Computed values

At the r2SCAN level, Si on C's site near the interface of nitrided SiO2 on the polar faces of 4H-SiC (6.4 Å into the 4H-SiC from interface 1, the Si face, (0001), of 4H-SiC against nitrided SiO2, at a site bonded to 4 Si) (remark: one site in one model; shallow levels aren't counted) shows a stable charge with the Fermi level at the VBM of 4H-SiC of 1 e and a stable charge with the Fermi level at the CBM of 4H-SiC of 0.00 e.